Computed values

formula, system, functional, remark, result
bare Mo(110), "inhibitor layer of iodoethane (bound by EtI → C2H5* + I*), 1.54 nm² cell", r2SCAN+rVV10, this method missed its lab check on layers' densities and losses, reaction energy per added molecule (from 0 to 0.7 per nm²) -3.95 eV
"hydroxylated monoclinic HfO2(-111), with 2.3 terminal OH and 2.3 bridging OH per nm²", "inhibitor layer of (dimethylamino)trimethylsilane (bound by SiMe3(NMe2) + H* → SiC3H9* + C2H7N), 1.31 nm² cell", HSE06-D3(BJ)//r2SCAN+rVV10, r2SCAN+rVV10 missed its lab check on layers' densities and losses, reaction energy per added molecule (from 0 to 0.8 per nm²) -1.20 eV
clean (0001) surface of ruthenium, "inhibitor layer of octylphosphonic acid (bound by OctPO3H2 → PC8H18O3* + ½ H2), supercell area of 1.57 nm²", r2SCAN+rVV10, this method missed its lab check on layers' densities and losses, reaction energy per added molecule (from 0 to 0.6 per nm²) -2.76 eV
clean (111) surface of copper, "inhibitor layer of diethyl disulfide (bound by Et2S2 → 2 C2H5S*), supercell area of 1.48 nm²", optB88-vdW//r2SCAN+rVV10, r2SCAN+rVV10 missed its lab check on layers' densities and losses, reaction energy per added molecule (from 0 to 0.7 per nm²) -2.30 eV